Formula  Symmetry  Case  Theory  Remark  Result
PdZn₂Zr₃  P4/mmm  -  DFT (PBEsol)  -  density of states within about 0.4 eV of the Fermi energy 0.769 states/eV per atom
Co₃Ta(0001) slab  P6₃/mmc  8.2 Å thin film  hybrid DFT (HSE06)  doubtful: it includes the strain energy of another functional's geometry  E_surf 0.85 J m⁻²
Co₂Ta  Fd3̄m  W_Ta, on 1 of 8 sublattice sites  PBEsol+DMFT  -  largest screened d-shell local moment in the paramagnetic phase 0.254 Bohr magnetons; max. d-shell μ_inst 1.479 Bohr magnetons
K₂NbO₆Sn  Fm3̄m  -  DFT (PBEsol)  -  density of states within about 0.4 eV of the Fermi energy 0.492 states/eV per atom
Cd₃Hg₂Se₄Te  P1  -  PBE0  -  calculated widest band gap in the vicinity of the Fermi level 1.214 eV; calculated E_gap (HOMO-LUMO) 1.214 eV
CaZnIn  P31m  -  BEEF-vdW  -  density of states within about 0.4 eV of the Fermi energy 0.581 states/eV per atom
NbW₂(101̄0) slab  P3̄m1  15.6 Å thin film  WC  doubtful: it includes the strain energy of another functional's geometry  E_surf 3.57 J m⁻²
CdPb₂Se₃(101̄0) slab  P3̄m1  3.6 Å thin film  vdW-DF-C09  -  E_vac − E_CBM 3.85 eV